## NiRhPtAl (I-4m2)
r2SCAN + SOC results
magnetic anisotropy constant: 0.36 MJ/m³
magnetic anisotropy energy: 0.12 meV per magnetic atom
magnetic anisotropy field: 2.9 T
magnetic hardness parameter: 2.13
bound on the energy product: 20 kJ/m³

## TiVRhGa (F-43m, no. 216)
r2SCAN meta-GGA results
magnon bandwidth: 306 meV

## GeNbSe4 (P21, no. 4)
r2SCAN+rVV10 results
electron mass (along a): 0.37 m_e
electron mass (along b): 0.43 m_e
electron mass (normal to the ab plane): 3.2 m_e

## RbHgSb (P63/mmc, no. 194)
r2SCAN+rVV10 results
quadrupole coupling size (Hg): 427 MHz
highest NQR line (Hg): 213 MHz